Calculated properties

Task: estimate the PBEsol result for HfVW2 (#65) (at the lattice parameters of NbVW2).
Answer: electron-phonon interaction constant lambda 0.719 and electron mean free path (EMFP) at 300 K 5.324 nm

Q: What does r2SCAN give for ordered Zr0.5Ti0.5Si (#38)?
A: The electron-phonon interaction constant lambda is 0.162 and the electron mean free path (EMFP) at 300 K is 15.80 nm.

Q: What does PBEsol give for VMo (#221) (SL with (m, n) = (1, 1)) (remark: doubtful: two programs disagree under PBEsol)?
A: The electron-phonon interaction constant lambda is 0.304.

Task: estimate the r2SCAN result for Cu3AuN (#221).
Answer: electron-phonon interaction constant lambda 0.254 and electron mean free path (EMFP) at 300 K 11.58 nm